Calculations on Hf3Mo2Pd (#65) with HISS yield a computed band gap of 0.00 eV.